Simulation summary

metathesis reaction MoCl5 + Si2H6 → MoHCl4 + SiH3SiH2Cl in the gas phase | ωB97M-V//ωB97X-D3(BJ) | Eckart tunnelling factor κ at 100 °C for the highest TS 1 | Eckart tunnelling factor κ at 200 °C for the highest TS 1 | Eckart tunnelling factor κ at 300 °C for the highest TS 1 | Eckart tunnelling factor κ at 400 °C for the highest TS 1
gas-phase reaction Al(CH3CH(CH3)O)(CH3)2 + cyclo[CH2SiH2CH2SiH2] → Al(CH2SiH2CH2SiH2CH3)(CH3CH(CH3)O)(CH3), second reactant: a molecular model of a carbosilane ring of two Si; surface modeled: a low-k organosilicate | ωB97M-V//ωB97X-D3(BJ) (remark: another of the model's groups binds in the highest saddle, which may lie too low) | Eckart tunnelling factor κ at 100 °C for the highest TS 1.1 | Eckart tunnelling factor κ at 200 °C for the highest TS 1 | Eckart tunnelling factor κ at 300 °C for the highest TS 1 | Eckart tunnelling factor κ at 400 °C for the highest TS 1
metathesis reaction Pt(CH2CHCH2)2 + Al(CH3)3 → Pt(CH2CHCH2)(CH3) + Al(CH2CHCH2)(CH3)2 in the gas phase | ωB97M-V//ωB97X-D3(BJ) | Eckart tunnelling factor κ at 100 °C for the highest TS 1 | Eckart tunnelling factor κ at 200 °C for the highest TS 1 | Eckart tunnelling factor κ at 300 °C for the highest TS 1 | Eckart tunnelling factor κ at 400 °C for the highest TS 1
the gas-phase addition Nb((CH3)3CN)(N(CH3)2)3 + H2O → Nb((CH3)3CNH)(N(CH3)2)3(OH) | ωB97M-V//ωB97X-D3(BJ) | Eckart tunnelling factor κ at 100 °C for the highest TS 3.6 | Eckart tunnelling factor κ at 200 °C for the highest TS 2.2 | Eckart tunnelling factor κ at 300 °C for the highest TS 1.7 | Eckart tunnelling factor κ at 400 °C for the highest TS 1.5
the gas-phase protolysis Rh(acac)(cod) + HI → Rh(cod)I + Hacac, Hacac: acetylacetone (enol), acac: acetylacetonate, cod: 1,5-cyclooctadiene | ωB97M-V//ωB97X-D3(BJ) | Eckart tunnelling factor κ at 100 °C for the highest TS 1 | Eckart tunnelling factor κ at 200 °C for the highest TS 1 | Eckart tunnelling factor κ at 300 °C for the highest TS 1 | Eckart tunnelling factor κ at 400 °C for the highest TS 1
the gas-phase protolysis Mo(CH2CHCH2)Cp(CO)2 + HCOOH → Mo(CH2CHCH2)(HCOO)(CO)2 + CpH | ωB97M-V//ωB97X-D3(BJ) | Eckart tunnelling factor κ at 100 °C for the highest TS 2.9 | Eckart tunnelling factor κ at 200 °C for the highest TS 1.9 | Eckart tunnelling factor κ at 300 °C for the highest TS 1.5 | Eckart tunnelling factor κ at 400 °C for the highest TS 1.4
gas-phase reaction Hf(N(CH3)2)4 + Si(NH2)4 → Hf(NHSi(NH2)3)(N(CH3)2)3 + HN(CH3)2, second reactant: a molecular model of an amino group; surface modeled: silicon nitride | ωB97M-V//ωB97X-D3(BJ) (remark: another of the model's groups binds in the highest saddle, which may lie too low) | Eckart tunnelling factor κ at 100 °C for the highest TS 1 | Eckart tunnelling factor κ at 200 °C for the highest TS 1 | Eckart tunnelling factor κ at 300 °C for the highest TS 1 | Eckart tunnelling factor κ at 400 °C for the highest TS 1
metathesis reaction WOCl4 + Si2H6 → WH(O)Cl3 + SiH3SiH2Cl in the gas phase | ωB97M-V//ωB97X-D3(BJ) | Eckart tunnelling factor κ at 100 °C for the highest TS 1 | Eckart tunnelling factor κ at 200 °C for the highest TS 1 | Eckart tunnelling factor κ at 300 °C for the highest TS 1 | Eckart tunnelling factor κ at 400 °C for the highest TS 1
gas-phase silylation reaction BCl3 + Si2H6 → BCl2SiH3 + SiH3Cl | ωB97M-V//ωB97X-D3(BJ) | Eckart tunnelling factor κ at 100 °C for the highest TS 1 | Eckart tunnelling factor κ at 200 °C for the highest TS 1 | Eckart tunnelling factor κ at 300 °C for the highest TS 1 | Eckart tunnelling factor κ at 400 °C for the highest TS 1
gas-phase reaction Si(CH3)2(N(CH3)2)2 + cyclo[CH2SiH2CH2SiH2] → Si(CH3)2(N(CH3)2)(CH2SiH2CH2SiH2N(CH3)2), second reactant: a molecular model of a carbosilane ring of two Si; surface modeled: a low-k organosilicate | ωB97M-V//ωB97X-D3(BJ) | Eckart tunnelling factor κ at 100 °C for the highest TS 1 | Eckart tunnelling factor κ at 200 °C for the highest TS 1 | Eckart tunnelling factor κ at 300 °C for the highest TS 1 | Eckart tunnelling factor κ at 400 °C for the highest TS 1
the gas-phase reaction Ru(cyclo[CHCHCHCHN])(EtCp) + C6H5OH → Ru(OC6H5)(EtCp) + cyclo[CHCHCHCHNH], second reactant: a molecular model of a phenolic hydroxyl; surface modeled: an oxidised carbon mask, or a resist | ωB97M-V//ωB97X-D3(BJ) | Eckart tunnelling factor κ at 100 °C for the highest TS 1 | Eckart tunnelling factor κ at 200 °C for the highest TS 1 | Eckart tunnelling factor κ at 300 °C for the highest TS 1 | Eckart tunnelling factor κ at 400 °C for the highest TS 1
gas-phase abstraction Rh(EtCp)(chd) + H → Rh(cyclo[C(CH2CH2)CHCHCHCH])(chd) + H2, chd: 1,3-cyclohexadiene | ωB97M-V//ωB97X-D3(BJ) | Eckart tunnelling factor κ at 100 °C for the highest TS 3.6 | Eckart tunnelling factor κ at 200 °C for the highest TS 2.2 | Eckart tunnelling factor κ at 300 °C for the highest TS 1.7 | Eckart tunnelling factor κ at 400 °C for the highest TS 1.5
the gas-phase abstraction SiBr4 + CH3 → SiBr3 + CH3Br | ωB97M-V//ωB97X-D3(BJ) | Eckart tunnelling factor κ at 100 °C for the highest TS 1 | Eckart tunnelling factor κ at 200 °C for the highest TS 1 | Eckart tunnelling factor κ at 300 °C for the highest TS 1 | Eckart tunnelling factor κ at 400 °C for the highest TS 1
gas-phase silylation reaction TiI4 + Si2H6 → Ti(SiH3)I3 + SiH3I | ωB97M-V//ωB97X-D3(BJ) | Eckart tunnelling factor κ at 100 °C for the highest TS 1 | Eckart tunnelling factor κ at 200 °C for the highest TS 1 | Eckart tunnelling factor κ at 300 °C for the highest TS 1 | Eckart tunnelling factor κ at 400 °C for the highest TS 1
gas-phase formation of MoO2(NH2NH)Br and HBr from MoO2Br2 and N2H4 by protonolysis | ωB97M-V//ωB97X-D3(BJ) | Eckart tunnelling factor κ at 100 °C for the highest TS 1 | Eckart tunnelling factor κ at 200 °C for the highest TS 1 | Eckart tunnelling factor κ at 300 °C for the highest TS 1 | Eckart tunnelling factor κ at 400 °C for the highest TS 1
abstraction NbF5(g) + SiH3(g) → NbF4(g) + SiH3F(g) | ωB97M-V//ωB97X-D3(BJ) | Eckart tunnelling factor κ at 100 °C for the highest TS 1 | Eckart tunnelling factor κ at 200 °C for the highest TS 1 | Eckart tunnelling factor κ at 300 °C for the highest TS 1 | Eckart tunnelling factor κ at 400 °C for the highest TS 1